First-principles data

bare (10-10) face of AlN, surface Al atom (bonded to 3 N, and to C of the adsorbate; level with the adsorbate-free surface's top heavy atom) beside intact adsorbed GaEt3, surface coverage 1.08 nm⁻²
functional: r²SCAN+rVV10
remark: at best metastable, as a reacted form is lower
shortest bond length Al-N: 1.85 Å
longest bond length Al-N: 1.88 Å
bond length Al-C (to the adsorbate): 2.14 Å